Simulation summary

| formula | symmetry | system | functional | electron affinity [eV] |
|---|---|---|---|---|
| orthorhombic MgCdS2 | #26 | (010)-oriented surface, slab thickness = 21.1 Å | HISS | 3.7 |